[DFT-r2SCAN] SrLaAu2 (Fm-3m): unscreened intraband plasma energy = 4.99 eV, lowest plasmon energy ħω_pl = 9.32 eV, LSPR quality factor −ε′/ε″ (λ = 633 nm) = 1.1, opaque-surface solar absorptance α_sol = 39 %, luminous transmittance of a 10 nm thick film = 56 %, average interband dielectric loss factor ε″ over the 800–2500 nm band = 24
[DFT-r2SCAN] tetragonal Ir₂HfSi₂ (#129): EFG V_zz (Hf) = 13.3 ×10²¹ V/m², (V_xx − V_yy)/V_zz at the Hf site = 0.00, abs(C_Q) for Hf = 1085 MHz, highest pure quadrupole resonance frequency of hafnium = 233 MHz
[DFT-r2SCAN] orthorhombic IrVHf (#74): ρλ along the worst axis = 16.7 ×10⁻¹⁶ Ω m²
[DFT-r2SCAN] ZrCoIrGa (F-43m): N(E_F) including spin-orbit coupling = 0.28 per eV per atom